r²SCAN+rVV10 run on monoclinic Cu2Sb2S5 (space group C2/m) finished: shear modulus of elasticity = 14.2 GPa, Young's modulus (Y) = 38.0 GPa, ν = 0.33, crystal density = 4.53 g/cm³, B = 30.9 GPa, universal anisotropy index A^U = 2.7
r²SCAN run on KYb(BH4)4 (space group C2/c) finished: shear modulus of elasticity = 3.4 GPa, Young's modulus (Y) = 8.6 GPa, ν = 0.26, crystal density = 1.82 g/cm³, B = 5.9 GPa, universal anisotropy index A^U = 0.95
r²SCAN run on orthorhombic EuIr2B2 (space group Fddd) finished: shear modulus of elasticity = 68.2 GPa, Young's modulus (Y) = 182 GPa, ν = 0.34, crystal density = 12.3 g/cm³, B = 187 GPa, universal anisotropy index A^U = 1.2
r²SCAN run on tetragonal V2Co2GaSb (space group I-42d) finished: shear modulus of elasticity = 80.2 GPa, Young's modulus (Y) = 208 GPa, ν = 0.30, crystal density = 7.66 g/cm³, B = 172 GPa, universal anisotropy index A^U = 0.05
r²SCAN run on monoclinic Ba2PdAu (space group P21/m) finished: shear modulus of elasticity = 14.7 GPa, Young's modulus (Y) = 38.5 GPa, ν = 0.31, crystal density = 7.43 g/cm³, B = 33.0 GPa, universal anisotropy index A^U = 0.24
r²SCAN run on monoclinic CaZnP2O7 (space group P21/c) finished: shear modulus of elasticity = 40.5 GPa, Young's modulus (Y) = 103 GPa, ν = 0.27, crystal density = 3.52 g/cm³, B = 72.8 GPa, universal anisotropy index A^U = 0.32
r²SCAN run on tetragonal FePt9In2 (space group P4/mmm) finished: shear modulus of elasticity = 73.2 GPa, Young's modulus (Y) = 198 GPa, ν = 0.35, crystal density = 18 g/cm³, B = 227 GPa, universal anisotropy index A^U = 0.40
r²SCAN run on MgZr3Ru2 (space group P4/mmm) finished: shear modulus of elasticity = 64.6 GPa, Young's modulus (Y) = 165 GPa, ν = 0.28, crystal density = 7.42 g/cm³, B = 120 GPa, universal anisotropy index A^U = 0.44
r²SCAN run on NdIr2Si2 (space group P4/nmm) finished: shear modulus of elasticity = 73.1 GPa, Young's modulus (Y) = 194 GPa, ν = 0.33, crystal density = 11.3 g/cm³, B = 186 GPa, universal anisotropy index A^U = 0.08
r²SCAN run on orthorhombic BaPdSn2 (space group Cmcm) finished: shear modulus of elasticity = 27.8 GPa, Young's modulus (Y) = 71.8 GPa, ν = 0.29, crystal density = 7.11 g/cm³, B = 57.2 GPa, universal anisotropy index A^U = 0.30
r²SCAN run on cubic antiperovskite Mg3AsN finished: shear modulus of elasticity = 80.4 GPa, Young's modulus (Y) = 188 GPa, ν = 0.17, crystal density = 3.62 g/cm³, B = 95.3 GPa, universal anisotropy index A^U = 0.04
r²SCAN run on Sr2IrCuN (space group P4/mmm) finished: shear modulus of elasticity = 39.6 GPa, Young's modulus (Y) = 101 GPa, ν = 0.28, crystal density = 6.81 g/cm³, B = 64.8 GPa, universal anisotropy index A^U = 3.1
r²SCAN+rVV10 run on orthorhombic BaCaMgAs2 (space group Cmc21) finished: shear modulus of elasticity = 30.4 GPa, Young's modulus (Y) = 74.6 GPa, ν = 0.23, crystal density = 4.18 g/cm³, B = 44.0 GPa, universal anisotropy index A^U = 0.35
r²SCAN run on tetragonal SrMgZnGe2 (space group I-4m2) finished: shear modulus of elasticity = 36.9 GPa, Young's modulus (Y) = 90.9 GPa, ν = 0.23, crystal density = 4.94 g/cm³, B = 56.4 GPa, universal anisotropy index A^U = 0.11
r²SCAN run on tetragonal Nb8Ni (space group I4/mmm) finished: shear modulus of elasticity = 43.9 GPa, Young's modulus (Y) = 122 GPa, ν = 0.39, crystal density = 8.60 g/cm³, B = 181 GPa, universal anisotropy index A^U = 0.12
r²SCAN+rVV10 run on tetragonal CaLa5Te8 (space group I-4) finished: shear modulus of elasticity = 26.2 GPa, Young's modulus (Y) = 67.3 GPa, ν = 0.29, crystal density = 6.49 g/cm³, B = 52.5 GPa, universal anisotropy index A^U = 0.30